First-principles data

According to r²SCAN + a Boltzmann size-effect model, Al<sub>8</sub>Mo<sub>3</sub> in C2/m (averaged over orientations, single crystal with fully diffuse surfaces) (remark: not checked against measurements; its bulk resistivity comes from a calculation that missed its lab check; it has a gap in HSE06, so may be no metal) has a resistivity of a 5 nm wide square wire at 295 K of 1380 uOhm cm, a resistivity of a 10 nm wide square wire at 295 K of 853 uOhm cm, a resistivity of a 20 nm wide square wire at 295 K of 566 uOhm cm and a resistivity of a 50 nm wide square wire at 295 K of 374 uOhm cm.
At the transition-state theory on RPBE with PBEsol's prefactor level, a single Rh adatom at an A step (with a square microfacet), with Cu in every second site of its edge, of Rh(111) (remark: the same calculation in r2SCAN+rVV10 missed its lab check on barriers; the added element's arrangement is assumed; the prefactor is assumed, and may be tenfold off) shows an interlayer mass-transport rate per path, exchange mechanism, downward, at 25 °C of 1.1e+06 s⁻¹, an interlayer mass-transport rate per path, exchange mechanism, downward, at 100 °C of 2.1e+07 s⁻¹, an interlayer mass-transport rate per path, exchange mechanism, downward, at 250 °C of 5.9e+08 s⁻¹ and an interlayer mass-transport rate per path, exchange mechanism, downward, at 400 °C of 3.8e+09 s⁻¹.
At the binary-encounter-Bethe (BEB) theory on Hartree-Fock orbitals with an ωB97M-V threshold level, gaseous VCl3(NHMe) (name: trichloro(methylamido)vanadium) (remark: not checked against measurements; its ionization threshold is unsure; Hartree-Fock's electronic state may differ from DFT's) shows an electron-impact ionisation rate coefficient for Maxwellian electrons at kT = 2 eV of 3.1e-16 m³/s, an electron-impact ionisation rate coefficient for Maxwellian electrons at kT = 3 eV of 2.9e-15 m³/s, an electron-impact ionisation rate coefficient for Maxwellian electrons at kT = 5 eV of 2.1e-14 m³/s and an electron-impact ionisation rate coefficient for Maxwellian electrons at kT = 10 eV of 1.1e-13 m³/s.
At the ωB97M-V//ωB97X-D3(BJ) level, the gas-phase dissociation dmamp → CH2NMe2 + Me2CO (parent molecule: 1-dimethylamino-2-methyl-2-propoxyl radical) (remark: not checked against measurements) shows an energy required to break the bond at T = 0 K of -0.29 eV.